Simulation summary

hcp ruthenium (P6₃/mmc, #194) by GFN1-xTB (tight binding) => min. optical phonon freq. at Γ (imag. as negative) 156.9 cm⁻¹
metacinnabar (mercury sulfide) by LDA => formation enthalpy -0.28 eV per atom [measured: formation enthalpy = -53.6 kJ/mol (metacinnabar, 298.15 K)]
tetragonal Sr₂CuAg (P4/mmm, #123) by HSE06 => DOS near EF (about ±0.2 eV) 0.765 states/eV per atom, ⟨vF⟩ 5.288 10⁵ m/s, G_VRH 14.04 GPa, aggregate Young's modulus Y (VRH) 35.50 GPa, elastic stiffness coefficient c11 47.54 GPa, elastic stiffness coefficient c12 13.04 GPa
trigonal In₂AlNSb₂ (P3m1, #156) by rSCAN => volume per atom 26.0 Å³ per atom
triclinic BaAl₂SiSe₆ (P1, #1), +1.2% (010) biaxial strain by HSE06 => maximum first-shell Ba–neighbour separation r_max 3.997 Å, out-of-plane strain normal to (010) -0.648 %
trigonal ZrTa₂Rh₉ (P3̄m1, #164) by optB88-vdW (remark: doubtful: it includes the strain energy of another functional's geometry) => formation enthalpy -0.64 eV per atom
orthorhombic Na₂Pd₃ (Immm, #71) by PBEsol => theoretical band gap 0.00 eV
tetragonal CdSiN₂ (I4̄m2, #119) by PBEsol => DOS near EF (about ±0.2 eV) 0.132 states/eV per atom